DFT results

When a Ga atom (bonded to 5 O at 1.87 to 2.09 Å) in amorphous InGaZnO4 generated with a cooling rate of 3 K/ps (sample 3, generated by quenching, no defect introduced) is calculated with r2SCAN with semicore states (remark: such values missed their lab check; a learned potential made the glass), the ⁷¹Ga quadrupole coupling constant (C_Q) is -8.0 MHz.

When the C_O-F_i complex in α-quartz SiO2 [P3_221] (C1-symmetric defect with net charge +1) is calculated with HSE06 at r2SCAN's lattice, the F–C bond length at the defect is 1.264 Å.

When gaseous IrCp2⁺ (cation of: bis(cyclopentadienyl)iridium) is calculated with ωB97M-V//ωB97X-D3(BJ), the ground state multiplicity M is 1.

We ran optB88-vdW//r2SCAN+rVV10 on the reaction O-H* + Hf(NMe2)4 → O-Hf(NMe2)3* + HNMe2 (Hf(NMe2)4 = tetrakis(dimethylamido)hafnium) at a full inhibitor layer of bis(dimethylamino)dimethylsilane (bound by SiMe2(NMe2)2 + H* → SiC4H12N* + C2H7N; 1.8 per nm²) on amorphous Al2O3 film surface with an areal OH density of 7.2/nm² (1.11 nm² of surface per supercell) (remark: not checked against measurements; one patch of a glass that a learned potential made; the slab has a lower form) and found that its reaction energy to the adsorbed products, relative to the separated reactants is -1.30 eV and its ΔE_rxn (separated reactants → separated products) is -0.92 eV.

When interstitial Ru in wurtzite CdS [P63mc] is calculated with r2SCAN+rVV10 (remark: the spin is unsure; a lower state may be missing), the Ru site-projected magnetic moment inside the PAW augmentation sphere, defect charge 0 is 1.68 μ_B.

We ran r2SCAN+rVV10 on Hf0.5Zr0.5O2 (polar orthorhombic, Pca2_1) co-doped with La on 12.5% and Si on 6.25% of cation sites, with charge-compensating vacancies on 3.12% of the O sublattice (zero stress, one Hf13Zr13La4Si2O62 SQS supercell, coherent switching path through the t-phase) (remark: not checked against measurements; the tetragonal structure is distorted; the reversed state isn't stable) and found that its activation energy to reach the tetragonal phase is 14.5 meV per formula unit.

We ran r²SCAN on Ni on Rh's site next to a vacancy of Rh in Rh [Fm-3m] (in the lowest form on its migration path) (remark: the same calculation in PBEsol missed its lab check) and found that its algebraically smallest eigenvalue of P_ij, the elastic dipole tensor (positive if the crystal expands) is -13.1 eV, its second-largest principal component of the elastic dipole tensor (positive if the defect expands the lattice) is -13.0 eV and its largest eigenvalue of the defect force-dipole tensor (positive when the defect expands the lattice) is -11.5 eV.

When Zr–O bond cleavage in Zr(OH)3-OZr(OH)3 (a cluster model of ZrO2) by H2O2 in aqueous solution with the reagent's O–O bond left intact (explicit solvation by 3 further H2O, 1 mol dm⁻³ etchant, mechanism in which the metal first coordinates the new ligand) is calculated with ωB97M-V/SMD//B3LYP-D4 (remark: this method missed its lab check; includes the metal's uptake of water; the metal may hold too few waters; forms with a further bridge, which can be much lower, were left out), the Gibbs free energy of the third intermediate (bond intact, new non-water ligand on the metal) relative to the separated reactants at 25 °C is -96.8 kJ mol⁻¹, the ΔG_TS4 relative to the sum of the isolated reactants (Zr-O scission, T = 25 °C) is -39.1 kJ mol⁻¹ and the Gibbs free energy of the product complex relative to the separated reactants at 25 °C is -72.4 kJ mol⁻¹.

When MoCl5 adsorbed on bare MgO(100) (coverage 0.71 per nm², intact) is calculated with HSE06-D3//r2SCAN+rVV10 (remark: not checked against measurements; a bond of the surface opens), the E_ads (negative for stable adsorption) is -3.27 eV.

When the reaction Hf(MeCp)2Me(OMe) → Hf(MeCp)2(OMe)* + Me* (Hf(MeCp)2Me(OMe) = methoxo(methyl)bis(methylcyclopentadienyl)hafnium) at a full inhibitor layer of 3-hexyne (bound by hexyne → C6H9* + ½ H2; 3.2 per nm²) on bare Ru(0001) surface (1.57 nm² of surface per supercell) is calculated with r2SCAN+rVV10 (remark: an unconfirmed saddle), the partial charge of the reacting Ru atom at the transition state from Bader analysis is 0.30 e, the partial charge of the reacting Hf atom at the transition state from Bader analysis is 2.24 e and the partial charge of the reacting C atom at the transition state from Bader analysis is -0.31 e.

When an O atom (bonded to 1 In, 1 Ga and 1 Zn; to 2 In, 1 Ga and 1 Zn without the defect; 3.52 Å from the defect) at interstitial H (charge -1; as a hydroxyl; nearest metals Ga at 2.5 Å, In at 2.6 Å, In at 2.7 Å, Ga at 2.8 Å and In at 3.1 Å) in amorphous indium gallium zinc oxide with an atomic ratio of In:Ga:Zn = 4:1:1 is calculated with LAK on r2SCAN geometries (remark: such values missed their lab check; a learned potential made the glass; metals trap two of the electrons, and in HSE06 such forms are almost never as stable as charge +1; includes a lasting rearrangement of the glass), the C_Q (e²qQ/h) of ¹⁷O is 4.54 MHz.

We ran r2SCAN+rVV10 on the reaction TiCl4 → TiCl3* + Cl* at a full inhibitor layer of acetylacetone (enol) (bound by Hacac → C5H7O2* + ½ H2; 3.4 per nm²) on bare (100) face of TiN (1.78 nm² of surface per supercell) (remark: not checked against measurements) and found that its transition-state energy relative to the separated reactants is 0.36 eV, its ΔE_TS = E_TS(with inhibitor) − E_TS(without inhibitor), best site on each surface is 3.49 eV and its reaction energy to the adsorbed products, relative to the separated reactants is -0.34 eV.

We ran binary-encounter-Bethe (BEB) theory on Hartree-Fock orbitals with an ωB97M-V threshold on gaseous InCl3(NMe3) (name: trichloro(trimethylamine)indium) (remark: not checked against measurements) and found that its maximum total electron-impact ionization cross section is 22.6 Å² and its electron energy at the ionization cross section maximum is 76 eV.

When a single Cl-for-O substitution in an amorphous oxide with cation composition In:Ga:Zn = 4:2:3 (site-averaged, E_F at the CBM, relative to ½Cl2 and ½O2) is calculated with HISS (remark: a learned potential made the glass; not checked against measurements), the defect formation energy, q = +1 is 2.09 eV.

When a free-standing β-Ga2O3 (100) slab (C2/m phase) with 6 cation layers (orientation referred to a 12.2 Å × 3.0 Å × 5.8 Å cell, 2×1 periodic cell, after adsorption of 2 H2O per 35 Å² on each face) is calculated with r2SCAN+rVV10 (remark: not checked against measurements), the energy relative to the bulk β (C2/m) phase and free H2O at 0 K is 25.3 meV per cation.

We ran transition-state theory with Eckart tunneling on r2SCAN-D4//ωB97X-D3(BJ) on the gas-phase reaction WF6 + Si(OCH3)(OSiH3)3 → W(OSi(OSiH3)3)F5 + CH3F (second reactant: a molecular model of a methoxy group; surface modeled: silica) (remark: not checked against measurements) and found that its log10(k_∞/cm³ molecule⁻¹ s⁻¹) at 100 °C is -45.2, its log10(k_∞/cm³ molecule⁻¹ s⁻¹) at 200 °C is -39.0, its log10(k_∞/cm³ molecule⁻¹ s⁻¹) at 300 °C is -34.9 and its log10(k_∞/cm³ molecule⁻¹ s⁻¹) at 400 °C is -32.0.

We ran LAK on r2SCAN geometries on F-43m InP containing 6.1×10²⁰ cm⁻³ of Be_In defects (3.12% of In sites) (periodic dopant array, charge state q = 0, cell fixed to the undoped r2SCAN+rVV10 lattice, no SOC) (remark: the same calculation in HSE06 missed its lab check) and found that its calculated bandgap shift of the undoped host with the same number of holes and a uniform compensating background is 0.009 eV, its optical band gap widening (undoped host, same hole concentration, jellium background) is 0.324 eV, its hole optical mass in the jellium-doped pure host at equal carrier density is 0.554 m0 and its unscreened plasma frequency ħω_p (undoped host, same hole density, compensating jellium) is 1.24 eV.

When a free-standing (101) film of 8 cation layers cut from polar orthorhombic (Pca21) HfO2 (polar axis c, at -1.5% biaxial strain, bare, faces named by its polarization as cut) is calculated with r2SCAN+rVV10 (remark: this method missed its lab check; the film left that phase as it relaxed, and what it became depends on the search), the bulk-referenced out-of-plane strain between cation planes 1 and 2 (labeled from the face with positive bound polarization charge) is -9.2 %, the bulk-referenced out-of-plane strain between cation planes 2 and 3 (labeled from the face with positive bound polarization charge) is 8.1 %, the bulk-referenced out-of-plane strain between cation planes 3 and 4 (labeled from the face with positive bound polarization charge) is 8.6 %, the bulk-referenced out-of-plane strain between cation planes 4 and 5 (labeled from the face with positive bound polarization charge) is 5.2 %, the bulk-referenced out-of-plane strain between cation planes 5 and 6 (labeled from the face with positive bound polarization charge) is 8.6 % and the bulk-referenced out-of-plane strain between cation planes 6 and 7 (labeled from the face with positive bound polarization charge) is 8.1 %.

When an As dangling bond (backed by two Ga) with added Cl near the interface of Al2O3 on As-terminated GaAs(001) (0.7 Å into the GaAs from interface 1, the upper As-terminated (001) face of GaAs against Al2O3) is calculated with HSE (remark: one site in one model; shallow levels aren't counted; a lower structure may be missing; the passivant doesn't stay bonded at the defect; the defect moves or rebonds away from this site), the charge state stable throughout the band gap of GaAs is 0.00 e.

We ran HSE on N on O's site next to a vacancy of O in rutile GeO2 [P42/mnm] (in its lowest form at each charge) (remark: the supercell may bias an open shell's anisotropy; not checked against measurements) and found that its dΔE_f/dε for (001) in-plane biaxial strain (positive in tension), q = +2, ε_F = 0 at the VBM is -65 meV/% and its strain sensitivity of the charged-state formation energy at the VBM, q = +2, uniaxial tensile stress along [100], signed per unit tensile strain is -18 meV/%.

When the reaction CF3CO* → CF2CO* + F* on Ir(211) is calculated with harmonic transition-state theory on r2SCAN+rVV10//rev-vdW-DF2 (remark: the same calculation in rev-vdW-DF2 missed its lab check on barriers), the log10 of the forward rate coefficient in s⁻¹ at 200 °C is 0.5, the log10 of the forward rate coefficient in s⁻¹ at 300 °C is 2.8, the log10 of the forward rate coefficient in s⁻¹ at 400 °C is 4.3 and the log10 of the reverse rate coefficient in s⁻¹ per surface site at 300 °C, for unit coverages of the reacting species is -0.6.

When the V_Si-F_i complex in Si (charge +1, Cs symmetry, local vibrational mode: the only one, mainly a stretch of Si-F) is calculated with r²SCAN (remark: the structure may be metastable in r2SCAN), the harmonic frequency shift on substituting ³⁰Si for ²⁸Si at a neighboring site 1.65 Å from the defect F atom is -10.6 cm-1.

We ran PW6B95-D3(BJ)//ωB97X-D3(BJ) on the product-side complex on the gas-phase ligand-exchange pathway from InF3 + Al(CH3)3 to In(CH3)F2 + Al(CH3)2F (2S+1 = 1) (remark: not checked against measurements) and found that its ΔH_298 with respect to the isolated reactants is -362.3 kJ mol⁻¹.

When subsurface F interstitial at the Si-terminated (112) surface of tetragonal MoSi2 (least strongly bound atom of the F adlayer (4.8 nm⁻², 4 per cell), lowest-energy site at a depth of 2.15 to 4.3 Å, other adatoms remaining on the surface) is calculated with rev-vdW-DF2 (remark: metastable, as a structure with a displaced host atom lies lower), the F vib. freq. (fixed host, min. of 3 modes) is 328 cm-1, the F local vibrational mode (LVM) frequency, middle of three, host frozen is 384 cm-1 and the frequency ν of the stiffest of the three localized F modes with the host held fixed is 405 cm-1.